PBEsol predicts that an N vacancy in a stack of amorphous HfO2 sandwiched between TiN(111) electrodes, with an excess of 5.2 O per nm² (in the electrode, 1.1 Å from interface 1, coordinated by 6 Ti, 8.6×10¹³ cm⁻²) (remark: one site in one model; includes a wider rearrangement of the stack; not checked against measurements) has a formation energy with E_F at the electrode Fermi level, relative to N2 molecules of 3.48 eV.

HSE06 gives a V_O in a stack of (001) m-HfO2 between (001) TaN electrodes (2.0 Å from the outermost atomic plane of the electrode at interface 1, coordinated by 2 Hf and 1 Ta, 7.5×10¹³ cm⁻²) (remark: one site in one model; the defect moves or rebonds away from this site; not checked against measurements) a formation energy with E_F at the electrode Fermi level, relative to O2 molecules of 4.77 eV, a reaction energy for O scavenging from this site by the electrode, interstitial incorporation in its interior (negative = exothermic) of 2.70 eV, an energy change on transferring O from this site to a pre-existing N vacancy in the gate metal (negative if favorable) of 2.29 eV and a ΔE(O: this site → nearer interface), negative if favorable of -1.36 eV.

HSE06 gives the O vacancy in TiN(001)/m-ZrO2(010)/TiN(001) (distance to the outermost electrode plane 9.8 Å, interface 1, in ZrO2 (monoclinic), coordination 3 Zr, sheet density 9.2×10¹³ cm⁻²) (remark: one site in one model; not checked against measurements) a formation energy with E_F at the electrode Fermi level, relative to O2 molecules of 6.30 eV, a scavenging energy to move this site's O into the electrode (negative if favourable) (on an inner site of the electrode's N in its middle plane, which is pushed towards the interface or into it) of 7.90 eV, an energy change on transferring O from this site to a pre-existing N vacancy in the gate metal (negative if favorable) of 2.32 eV and a ΔE(O: this site → nearer interface), negative if favorable of 0.96 eV.

r2SCAN predicts that an O-vacancy defect in an electrode/orthorhombic Hf0.5Zr0.5O2/electrode sandwich (both electrodes TiN(111), extra O: 5.6 atoms nm⁻²) (8.8 Å from the surface atomic plane of the electrode at interface 2, on an orthorhombic Hf0.5Zr0.5O2 site coordinated to 1 Hf and 2 Zr, areal concentration 6.3×10¹³ cm⁻²) (remark: one site in one model; not checked against measurements) has a formation energy with E_F at the electrode Fermi level, relative to O2 molecules of 6.62 eV, a reaction energy for O scavenging from this site by the electrode, interstitial incorporation in its interior (negative = exothermic) of 7.75 eV, an energy change on transferring O from this site to a pre-existing N vacancy in the gate metal (negative if favorable) of 1.69 eV and a ΔE(O: this site → nearer interface), negative if favorable of 2.79 eV.

PBEsol predicts that La on Mo's site in a stack of amorphous Al2O3 between Mo(110) electrodes (0.8 Å from the electrode's outer plane at interface 1, at a site bonded to 3 Al + 10 Mo, 8.9×10¹³ per cm²) (remark: one site in one model; includes a wider rearrangement of the stack; not checked against measurements) has a formation energy at the electrode's Fermi level (against double hcp La and bcc Mo) of 0.05 eV.

LAK gives substitutional F at the O site in amorphous SiO2 between two Pt(111) electrodes (2.2 Å from the outermost atomic plane of the electrode at interface 1, coordinated by 2 Pt and 1 Si, 9.9×10¹³ cm⁻²) (remark: one site in one model; includes a wider rearrangement of the stack; run without spin; not checked against measurements) a formation energy with the electron reservoir at the electrode Fermi level and F2 and O2 molecules as the atomic reservoirs of -1.44 eV.

r2SCAN predicts that C replacing O in the TaC(001)/m-HfO2(001)/TaC(001) MIM stack (1.3 Å from the outermost atomic plane of the electrode at interface 1, coordinated by 2 Hf and 1 Ta, 7.5×10¹³ cm⁻²) (remark: one site in one model; the defect moves or rebonds away from this site; not checked against measurements) has an energy of formation with respect to graphite and isolated O2 molecules, with the Fermi level set by the electrode of 5.66 eV.

r2SCAN gives oxygen vacancy in TiN(001)/a-SiO2/TiN(001) stack with oxygen content raised by 1.7 atoms per nm² (2-fold Si-coordinated site in a-SiO2, 8.3 Å from the electrode's outermost plane at interface 2, 8.6×10¹³ cm⁻²) (remark: one site in one model; not checked against measurements) a formation energy with E_F at the electrode Fermi level, relative to O2 molecules of 6.52 eV, an energy to scavenge this O into the electrode by exchange with an inner N, which moves towards or into the interface (ΔE < 0 favourable) of 4.63 eV, an energy change on transferring O from this site to a pre-existing N vacancy in the gate metal (negative if favorable) of 1.82 eV and a ΔE(O: this site → nearer interface), negative if favorable of 2.22 eV.